DFT results

CH2NH adsorbed on Si-terminated tetragonal MoSi2(112) / rev-vdW-DF2 (remark: this method missed its lab check on binding energies) / ΔG_ads (harmonic approximation, 200 °C, 10 Pa): -0.43 eV / ΔG_ads (harmonic approximation, 300 °C, 10 Pa): -0.16 eV / ΔG_ads (harmonic approximation, 400 °C, 10 Pa): 0.10 eV
gaseous ZrHF, name: fluorohydridozirconium / B2GP-PLYP-D3(BJ)//ωB97X-D3(BJ) (remark: not checked against measurements; spin-contaminated) / vertical electron affinity (VEA): 0.69 eV / adiabatic electron affinity: 0.74 eV / vertical detachment energy of the anion: 0.76 eV
pair of neutral P and V atoms in vacuum, lowest electronic state found, classical scattering by the repulsive part of the potential, V striking P at rest, by laboratory energy / scalar-relativistic r²SCAN (remark: not checked against measurements) / S_n at 264 eV: 384 eV Å² / S_n at 793 eV: 692 eV Å² / S_n at 2645 eV: 1070 eV Å² / S_n at 7934 eV: 1430 eV Å²
P42/nmc-phase HfO2 with 3.12% Y and 3.12% Sc cation substitution, compensated by vacancies on 1.56% of the O sites, stress-free, one quasi-random Hf30YScO63 cell / DFT-PBEsol (remark: not checked against measurements; the tetragonal cell is distorted, and is tetragonal only on average) / calculated E_g (counting any defect levels): 4.21 eV
the Σ61 (954)[-111] symmetric tilt grain boundary in fcc Rh / LAK + Landauer transport (remark: the same calculation in r2SCAN missed its lab check) / area-specific resistance: 0.385 fΩ m² / average probability of electron reflection: 47.3 % / area-normalized Landauer conductance: 1.227 ×10¹⁵ S/m²
gas-phase dissociative electron attachment e⁻ + i-C3F7CN → CF3CF(CF2)CN⁻ (much stretched) + F, parent molecule: heptafluoroisobutyronitrile / ωB97M-V//ωB97X-D3(BJ) (remark: not checked against measurements) / E_th (thermochemical, 0 K): 2.51 eV
gaseous Rh(MeCp), name: (methylcyclopentadienyl)rhodium / PBE0-D3(BJ)//ωB97X-D3(BJ) (remark: the singlet is spin-contaminated, so the true gap is probably about twice this) / E_el(S = 0) − E_el(S = 1): 0.26 eV
the gas-phase dissociative ionization e⁻ + GeMe2(OH)2 → GeMe(OH)2⁺ + CH3 + 2 e⁻ / B2GP-PLYP-D3(BJ)//ωB97X-D3(BJ) (remark: not checked against measurements) / E_th (thermochemical, 0 K): 10.28 eV